DFT results

Task: estimate the HSE result for the Sr-Al pair (Sr_Hf–Al_Hf) in polar orthorhombic HfO2 in Pca2_1, no. 29 (remark: the host may rearrange around Al_Hf–Sr_Hf(+3)).
Answer: metastable (+3/+2) charge transition level above the VBM 0.44 eV and metastable (+3/+2) charge transition level below the CBM 5.64 eV